compound & space group & method & result \\
\hline
Ba₃Ir₄Ge₄ & I-43m & r2SCAN & Ge NQCC (absolute value) 41.1 MHz; highest pure quadrupole resonance frequency of germanium 6.85 MHz \\
C₆H₄Au₂Cl₆N₂S₂ & C2/c & r2SCAN+rVV10 & S NQCC (absolute value) 26.2 MHz; highest pure quadrupole resonance frequency of sulfur 13.2 MHz \\